When an O atom (bonded to 1 In, 1 Ga and 2 Zn; 3.67 Å from the defect) at interstitial H (charge +1; as a hydroxyl; nearest metals Zn at 2.4 Å, In at 2.6 Å, Ga at 2.6 Å, In at 2.8 Å and In at 2.9 Å) in a-InGaZnO4 obtained at a quenching rate of 270 K ps⁻¹ is calculated with LAK on r2SCAN geometries (remark: such values missed their lab check; a learned potential made the glass), the ¹⁷O quadrupole coupling C_Q (eQV_zz/h) is -2.14 MHz.